Simulation summary

- wurtzite AlN(0001) capacitor with short-circuited Pt(111) electrodes, 8 cation planes thick, fcc Pt strained to fit the film, single domain, with 1/3 F added for each outermost cation at its top interface, polarized toward the top interface: r2SCAN+rVV10 (remark: not checked against measurements; an electrode reconstructed; an electrode reconstructed in the reference capacitor) change in conduction band offset at the top electrode relative to the stoichiometric interface -0.62 eV
- reaction Rh(acac)(cod)* → Rh(cod)* + acac* on Rh(211), acac: acetylacetonate, cod: 1,5-cyclooctadiene: RPBE//rev-vdW-DF2 (remark: the barrier may be too low, as DFT didn't follow the whole path) reaction barrier measured from the adsorbed reactant 0.25 eV, saddle-point energy with respect to the gaseous reactant 0.09 eV
- amorphous gallium-zinc oxide (5:1 Ga:Zn), O atom (bonded to 3 Ga at 1.86 to 1.99 Å), defect-free, quenched sample 5: r2SCAN with semicore states (remark: such values missed their lab check; a learned potential made the glass) C_Q(¹⁷O) 5.74 MHz
- otherwise clean Ge(001)-2×1, reaction AsHC(CH3)3* → AsH* + H* + CH2C(CH3)2(g) (β-hydride elimination; the group's β H atom goes to a surface Ge atom that is two bonds from its site) at the two atoms of one dimer (Ge-AsHC(CH3)3 and Ge-H), 2.56 nm² cell: r2SCAN+rVV10 transition-state interatomic distance of the H–Ge bond made in the reaction 1.60 angstrom, R(C-H) in the transition-state geometry, bond broken 1.94 angstrom, transition-state interatomic distance of the As–C bond broken in the reaction, smaller of two values 2.22 angstrom, transition-state interatomic distance of the As–C bond broken in the reaction, larger of two values 3.03 angstrom, lower bound on the imaginary vibrational wavenumber of the transition state 406 1/cm
- a-In–Ga–Zn–O with cation ratio In:Ga:Zn = 4:2:3, In atom (with a share of the trapped electrons; neighbours O at 2.13, 2.18, 2.36, 2.38 and 2.58 Å; nearest metal In at 2.84 Å; 1.78 Å from the defect) at an O vacancy holding one H (charge -1; as H on metal; the missing O was bonded to 2 In and 1 Ga; nearest metals In at 1.8 Å, In at 1.8 Å, Ga at 2.1 Å, In at 3.1 Å and Ga at 3.2 Å): r2SCAN (remark: not checked against measurements; a learned potential made the glass; it may ionize in a larger cell; metals trap two of the electrons, and in HSE06 such forms are almost never as stable as charge +1; without the cell's charged background, about 0.2 eV higher per unit of positive charge; with the core hole its sign may differ) In 1s binding energy shift without final-state effects, relative to the In average in the defect-free film 0.15 eV, In 1s binding energy shift in the initial-state approximation, relative to the same atom without the defect 0.09 eV
- t-HfO2 (112) slab in vacuum (P42/nmc, 8 cation layers), indexed on a 3.6 × 3.6 × 5.2 Å cell, with 1 × (O replaced by 2 F) on each face per 36 Å² cell: LDA on r2SCAN+rVV10 geometries (remark: not checked against measurements; the bare film is only metastable; it may have no barrier to the lower form; only metastable) E(products) − E(reactants) per O replaced by 2 F when the clean slab reacts with HF and liberates H2O -3.224 eV
- TaF5 adsorbed on Si-terminated TaSi2(10-12) precovered with 7.9 Cl per nm², 1.53 nm² cell: optB88-vdW//rev-vdW-DF2 (remark: the same calculation in rev-vdW-DF2 missed its lab check on clean surfaces; the surface itself rearranges; the layer rearranges into a lower form than its reference; may include a further rebuilding of the surface) adsorbate binding energy (negative = attractive) -0.59 eV
- an extra Ca atom in amorphous Zn2SiO4, charge +2, mean over cells: r2SCAN+rVV10 on r2SCAN geometries (remark: not checked against measurements; a learned potential made the glass; a lower path may be missing) migration barrier over 10 Å from the lowest-energy site 2.57 eV